Crystal, Symmetry, Case, Functional, Remark, Result
reaction CH3C(C)CC(CH3)CHO* + O* → CH3C(C)CC(CH3)CO* + OH* on the Ru(10-11) surface, -, -, optB88-vdW//rev-vdW-DF2, "the same calculation in rev-vdW-DF2 missed its lab check; a lower path, on which other bonds change too, may exist", barrier height from the separately adsorbed reactants 1.50 eV
outward migration of boron at the Al/Ni-terminated (110) surface of NiAl, -, "1.4 B atoms/nm², from the most stable subsurface site within 2.15 Å of the surface to the most stable surface site", r²SCAN+rVV10 + harmonic transition-state theory on rescaled rev-vdW-DF2 geometries and vibrations, not checked against measurements, log₁₀(k/s⁻¹) at 200 °C 11.7; log₁₀(k/s⁻¹) at 300 °C 11.9; log₁₀(k/s⁻¹) at 400 °C 12.1
Sr-substituted polar orthorhombic ZrO2 with Sr on 3.12% of cation sites and 1.56% of the O sites vacant to compensate it, -, "film orientation (001), +3% biaxial strain, Zr31SrO63 simulation cell, one quasi-random structure", r²SCAN+rVV10, -, average Bader charge of Sr 1.60 e; average Bader charge of Zr 2.69 e; average Bader charge of O -1.35 e
gaseous RuH2, -, name: ruthenium dihydride, CCSD(T)//ωB97X-D3(BJ), not checked against measurements, "first vertical ionization energy 8.29 eV; ionization energy (adiabatic, cation rearranged) 7.42 eV; EA (vertical) 0.55 eV; electron affinity (adiabatic) 1.07 eV; anion VDE 1.95 eV"
the gas-phase reaction AsCl2(NiPr2) → AsCl2 + NiPr2, -, -, a collision-limit estimate on CCSD(T)//PBE0-D3(BJ), not checked against measurements, log10 of the upper limit to the high-pressure-limit rate constant (s⁻¹) at 200 °C -7.5; log10 of the upper limit to the high-pressure-limit rate constant (s⁻¹) at 300 °C -2.7; log10 of the upper limit to the high-pressure-limit rate constant (s⁻¹) at 400 °C 0.7
orthorhombic ScRhGe, Pnma, r2SCAN-optimized geometry with lattice parameters b < a < c, HSE06 + Boltzmann transport with a constant mean free path, the same calculation in r2SCAN missed its lab check; the mean Hall coefficient's sign depends on the scattering that is assumed, "ordinary RH (B ∥ a, B → 0, 295 K) 3.75 ×10⁻¹⁰ m³/C; weak-field ordinary Hall coefficient at 295 K with the magnetic field along the b axis 0.118 ×10⁻¹⁰ m³/C; ordinary Hall coefficient R0 in the low-field limit (T = 295 K, H ∥ c, negative for electrons) -8.02 ×10⁻¹⁰ m³/C; ordinary ⟨RH⟩ (295 K, B → 0, orientation average) -1.38 ×10⁻¹⁰ m³/C"
bare Pt(111) slab, -, "one impact of a neutral 6.8 eV Xe atom, 45° off-normal incidence, aimed along a line 1.84 Å from one top-layer Pt atom and 1.91 Å from another, substrate temperature 0 K, at the instant of maximum force on the projectile", r²SCAN molecular dynamics, "one trajectory, not a mean", force F exerted on the projectile 7.3 eV/Å; distance between the projectile and the nearest Pt atom 2.29 Å; projectile depth below the topmost host atom (negative if above) -1.96 Å; projectile kinetic energy Ek 4.38 eV
electron-induced heterolytic cleavage AlCl(NCO) → Al(NCO)⁺ + Cl⁻ in the gas phase, -, -, ωB97M-V//ωB97X-D3(BJ), not checked against measurements, thermochemical onset at 0 K 8.51 eV
V_O with 2 added H near the a-SiO2/a-InGaZnO4 interface, -, 0.3 Å into the a-SiO2 from interface 1, r2SCAN, one site in one model; a nearby site is lower; a lower state of another sort isn't counted; the passivant doesn't stay bonded at the defect; its depth differs with its charge; not checked against measurements, "energy gained by binding 2 separate interstitial H atoms from 4.1 Å into a-SiO2 (positive if bound), EF at the top of the a-InGaZnO4 valence band 0.34 eV"
amorphous Ga-Zn-O with Ga:Zn = 1:5, -, "Zn atom (bonded to 3 O; to 4 O without the defect; 3.90 Å from the defect) at an O vacancy (charge 0; the missing O was bonded to 4 Zn; nearest metals Zn at 1.5 Å, Zn at 1.6 Å, Zn at 2.3 Å, Zn at 2.4 Å and Zn at 3.6 Å)", r2SCAN, not checked against measurements; a learned potential made the glass; with the core hole its sign may differ, initial-state zinc 1s core-electron binding energy minus its mean value in the film without defects 0.67 eV; initial-state Zn 1s core-level binding energy shift relative to the same atom in the defect-free structure 0.47 eV
N segregated at the Σ9 (114)[1-10] symmetric tilt grain boundary in bcc Mo, -, area per solute atom of 0.84 nm², RPBE, only its sign in r2SCAN was checked against measurements, "solute-induced change in the work of separation per solute atom in the Rice-Wang model, solute staying where cleavage leaves it (negative = embrittling) -0.14 eV"
"methylated amorphous SiO2 (a model of SiOCH), with 2.8 Si-CH3 and 1.4 OH per nm²", -, "reaction iPrOH → OiPr* + H* (by O-H scission, opening one of the surface's Si-O bonds; iPrOH = isopropanol), 1.45 nm² cell, gas at 10 Pa", transition-state theory on optB88-vdW//r²SCAN+rVV10, r2SCAN+rVV10 missed its lab check on sticking probabilities; one patch of a glass that a learned potential made; the slab may have a lower form; with estimated vibrations, log10(k/s⁻¹) from the adsorbed state at 250 °C -2.0